Simulation summary

formula	symmetry	case	functional	remark	surface energy [J/m²]
YAl$_{3}$C$_{3}$	P6$_{3}$/mmc, #194	(10$\bar{1}$1)-oriented surface	r²SCAN	may be polar	2.0
In$_{2}$P$_{3}$N$_{7}$	C2/c, #15	(0 0 1)-oriented surface	r²SCAN	-	1.0
MgNbIrZn	F$\bar{4}$3m, #216	(1 1 1)-oriented surface	r²SCAN	may be polar	2.0
PbZrO3	Pnma	(010) surface	r²SCAN	-	0.8